DFT results

transition-state theory on HSE06-D3(BJ)//r2SCAN+rVV10 with a ωB97M-V cluster correction gives the etch step (*O)3Si(CH3) + OH(g) → (*O)3Si(CH2•) + H2O(g) (OH• taking H) on hydroxylated (101) face of α-cristobalite (SiO2) bearing 4.9 Q³ silanols per nm² (1.63 nm² slab model) (remark: r2SCAN+rVV10 missed its lab check on barriers; a barrierless path may exist; semilocal DFT tends to lower or remove radicals' barriers) a log10 of the rate of crossing the barrier in s⁻¹ (from the gas at 1 Torr, per free site, 600 °C) of 4.3, a log10 of the rate constant of crossing the barrier in s⁻¹ (from the adsorbed state, 25 °C) of 10.7, a log10 of the rate constant of crossing the barrier in s⁻¹ (from the adsorbed state, 250 °C) of 11.3 and a log10 of the rate constant of crossing the barrier in s⁻¹ (from the adsorbed state, 600 °C) of 11.6.